crystal & symmetry & case & functional & DOS near E$_F$ (about ±0.4 eV) [states/eV per atom] \\
\hline
Ag$_3$As & P6$_3$cm & Se$_\text{As}$, 1 in every 6 substituted & PBEsol & 0.261 \\
CuZnSTe & R3m & Sb$_\text{Zn}$, 14.3% Sb doping & PBEsol & 0.385 \\
CoCuSi$_4$ & R-3m & Cu$_\text{Si}^{×}$ (10-fold site), 24-atom host supercell & r2SCAN+rVV10 & 0.281 \\
ZrTa2Nb3N6 & Cm & neutral N vacancy (next to 5 Nb and 1 Zr), 36-atom cell & r²SCAN & 0.283 \\